We ran r2SCAN meta-GGA on ScHfInGa in No. 99 and found that its mean imaginary dielectric constant ε₂ due to interband transitions at wavelengths of 800 to 2500 nm is 27.
We ran r2SCAN meta-GGA on Pd6Au5In in No. 71 and found that its mean imaginary dielectric constant ε₂ due to interband transitions at wavelengths of 800 to 2500 nm is 25.
We ran r2SCAN meta-GGA on ScTiP2 in No. 166 and found that its mean imaginary dielectric constant ε₂ due to interband transitions at wavelengths of 800 to 2500 nm is 14.
When Mg2TiRh5B2 in No. 127 is calculated with r2SCAN meta-GGA, the mean imaginary dielectric constant ε₂ due to interband transitions at wavelengths of 800 to 2500 nm is 33.
We ran r2SCAN meta-GGA on Sc4C2ON in I-4m2 and found that its mean imaginary dielectric constant ε₂ due to interband transitions at wavelengths of 800 to 2500 nm is 12.
We ran r2SCAN meta-GGA on ScMgCu4Zn2 in P4/mmm and found that its mean imaginary dielectric constant ε₂ due to interband transitions at wavelengths of 800 to 2500 nm is 39.
When Ti3MoC3 in No. 63 is calculated with r2SCAN meta-GGA, the mean imaginary dielectric constant ε₂ due to interband transitions at wavelengths of 800 to 2500 nm is 36.
We ran r2SCAN meta-GGA on HfTiInC in No. 187 and found that its mean imaginary dielectric constant ε₂ due to interband transitions at wavelengths of 800 to 2500 nm is 23.
We ran r2SCAN meta-GGA on LuCoGa5 in P4/mmm and found that its mean imaginary dielectric constant ε₂ due to interband transitions at wavelengths of 800 to 2500 nm is 28.
When CrIr in Cmmm is calculated with r2SCAN meta-GGA, the mean imaginary dielectric constant ε₂ due to interband transitions at wavelengths of 800 to 2500 nm is 41.
When FePt4 in R-3m is calculated with r2SCAN meta-GGA, the mean imaginary dielectric constant ε₂ due to interband transitions at wavelengths of 800 to 2500 nm is 52.
When LuOs2Al10 in No. 63 is calculated with r2SCAN meta-GGA, the mean imaginary dielectric constant ε₂ due to interband transitions at wavelengths of 800 to 2500 nm is 30.